Computed values

When Ag3Zn3Ga2 (C2/m) is calculated with r²SCAN, the interband contribution to ε2 at 3 eV is 10 and the interband contribution to ε2 at 5 eV is 2.5.
We ran r²SCAN on orthorhombic TiNb3Ga4 (Pmn21, orthorhombic) and found that its interband contribution to ε2 at 3 eV is 16 and its interband contribution to ε2 at 5 eV is 11.